formula & space group & functional & result \\
\hline
ZrTiTe$_{4}$Br$_{4}$ & C2 & rVV10 & volume 30 Å³/atom \\
Ta$_{2}$WTi & Fm$\bar{3}$m & PET-OMat-S (machine-learned potential) & formation energy 0.0 eV/atom \\